| compound | case | method | min. d(O–Y), adsorbate O to surface Y [Å] | maximum change in O–O bond length upon adsorption [Å] |
|---|---|---|---|---|
| O2 adsorbed on fluorinated bixbyite Y2O3(111), with 3.1 bridging F per nm² | coverage 0.52 per nm², intact | r2SCAN+rVV10 | 2.88 | 0.004 |